Calculations on a Sb_Sn center in Ta₃Sn [No. 223] (1 out of 16) with r²SCAN yield a unit-cell edge length a of 5.292 Å, an average bond length at the dopant site (12 nearest neighbors) of 2.950 Å and a volume change per atom of -0.062 %.
Calculations on an In_Hg center (site 2 of 2) in MgCdHgS₃ [No. 8] (1 out of 4) with r²SCAN yield a unit-cell edge length a of 21.43 Å, a lattice parameter b of 4.170 Å, a lattice constant c of 6.721 Å, an average bond length at the dopant site (4 nearest neighbors) of 2.538 Å and a volume change per atom of 1.413 %.
Calculations on InGaSe3 [C2/m] with r2SCAN+D3(BJ) yield a unit-cell edge length a of 13.23 Å, a lattice parameter b of 3.845 Å and a lattice constant c of 10.47 Å.
Calculations on Ti substituting for Ta in Ta2AlC MAX phase [P63/mmc] (1 in 16) with r²SCAN yield a unit-cell edge length a of 3.072 Å, a lattice constant c of 13.92 Å, an average bond length at the dopant site (3 nearest neighbors) of 2.136 Å and a volume change per atom of -0.263 %.
Calculations on K incorporated on the Rb sublattice in Cs₃RbCu₂As₂ [Pm, #6] (1 in 4) with r²SCAN yield a unit-cell edge length a of 6.377 Å, a lattice parameter b of 6.382 Å, a lattice constant c of 7.170 Å, an average bond length at the dopant site (12 nearest neighbors) of 3.798 Å and a volume change per atom of -0.526 %.
With PBEsol, we obtain for a Sn_In center in Np₂Pd₂In [No. 127] (1 out of 6) (remark: not the ground state) a unit-cell edge length a of 7.488 Å, a lattice constant c of 3.790 Å, an average bond length at the dopant site (4 nearest neighbors) of 2.948 Å and a volume change per atom of 0.005 %.
With HSE06, we obtain for MgHg₂SSe₂ [No. 1] a unit-cell edge length a of 4.269 Å, a lattice parameter b of 5.990 Å, a lattice constant c of 7.346 Å, a theoretical density of 6.276 g/cm^3, a mean nearest-neighbour distance of 2.534 Å and an average distance from Se to its 4 nearest neighbors of 2.634 Å.
Calculations on Y₂V₂O₇ [No. 12] with r²SCAN yield a unit-cell edge length a of 6.689 Å, a lattice parameter b of 9.394 Å and a lattice constant c of 5.130 Å.
With r²SCAN, we obtain for Fe₃Pt [No. 166] a unit-cell edge length a of 8.320 Å and a lattice constant c of 2.616 Å.
With r²SCAN, we obtain for a Mn_Fe center (site 2 of 3) in Fe₃Pt₄Ni [No. 51] (1 out of 12) (remark: doubtful: the cells may differ in a second way, such as a distortion that only some of them made, so their differences needn't come from the stated change) a unit-cell edge length a of 8.722 Å, a lattice parameter b of 5.499 Å, a lattice constant c of 4.597 Å, an average bond length at the dopant site (12 nearest neighbors) of 2.726 Å and a volume change per atom of 0.511 %.
With r²SCAN, we obtain for Ta₃V₂N₅ [No. 187] a unit-cell edge length a of 2.873 Å and a lattice constant c of 13.90 Å.
Calculations on AgAuS₂ [No. 14] with r²SCAN yield a unit-cell edge length a of 6.171 Å, a lattice parameter b of 8.832 Å and a lattice constant c of 6.443 Å.
With r²SCAN, we obtain for an In_Ti center in C11b Ti₂Pd (1 out of 18) a unit-cell edge length a of 3.093 Å, a lattice constant c of 10.09 Å, an average bond length at the dopant site (14 nearest neighbors) of 2.985 Å and a volume change per atom of 1.014 %.
Calculations on Co substituting for Pt (site 3 of 4) in Pt9AlSn2 [P4/mmm] (1 in 36) with r²SCAN yield a unit-cell edge length a of 3.976 Å, a lattice constant c of 11.93 Å, an average bond length at the dopant site (12 nearest neighbors) of 2.798 Å and a volume change per atom of -0.385 %.
With r²SCAN, we obtain for a Ni_Al center in 3R-copper aluminum dioxide (1 out of 7) a unit-cell edge length a of 2.864 Å, a lattice constant c of 16.90 Å, an average bond length at the dopant site (6 nearest neighbors) of 2.011 Å and a volume change per atom of 1.034 %.
Calculations on a Te_P center in Ni₅ZnP [No. 123] (1 out of 4) with r²SCAN yield a unit-cell edge length a of 3.609 Å, a lattice constant c of 6.289 Å, an average bond length at the dopant site (8 nearest neighbors) of 2.399 Å and a volume change per atom of 4.162 %.